At the DD-PBE0 on HSE06 geometries level, an yttrium-on-tin substitution (Y_{Sn}) in rutile tin(IV) oxide (space group P42/mnm) (charge +1, spin 1, about C2v symmetry, nucleus: Sn with 6 O at 2.06 to 2.07 Å, 3.7 Å from the atom with the most spin, mean of 2 alike) (remark: the isotropic part lacks core polarization) shows an isotropic ¹¹⁹Sn hyperfine coupling constant A_iso of 6.23 MHz and an anisotropic part (A∥ − a)/2 of the ¹¹⁹Sn hyperfine interaction of -0.24 MHz.